Computed values

| formula | case | functional | remark | result |
|---|---|---|---|---|
| amorphous In-Ga oxide (In:Ga = 1:5) | O atom (neighbours Ga at 1.84 Å (which has 4 O), Ga at 1.90 Å (5 O), Ga at 2.00 Å (5 O)), defect-free, quenched sample 2, 1 eV broadening, energy scale calibrated to ZnO's measured peak | LAK with a full core hole on r²SCAN geometries | such values missed their lab check; a learned potential made the glass | oxygen K-edge photoabsorption onset (defined by σ reaching 0.25 Mb) 532.85 eV; spectral centroid E_c of the oxygen K-edge absorption in the range 528 to 548 eV 538.83 eV; energy position of peak 1 of 2 in the O K-edge X-ray absorption near-edge structure 534.8 eV; O K-edge photoabsorption peak location (no. 2 of 2) 537.9 eV |
| amorphous indium-gallium oxide (2:1 In:Ga) | O atom (bonded to 4 In; 3.18 Å from the defect) at an O vacancy with one H 2.6 Å away (charge -1; as H on metal; the missing O was bonded to 2 In and 1 Ga; the metals nearest to the vacant site are In at 1.4 Å, In at 1.9 Å, Ga at 2.2 Å, In at 3.4 Å and In at 3.4 Å) | r2SCAN | not checked against measurements; a learned potential made the glass; metals trap two of the electrons, and in HSE06 such forms are almost never as stable as charge +1; without the cell's charged background, about 0.2 eV higher per unit of positive charge; with the core hole its sign may differ | initial-state O 1s core-level binding energy shift relative to the O average in the defect-free film -0.54 eV; ΔE_B(O 1s, initial state) with respect to the same site in the defect-free cell -0.35 eV |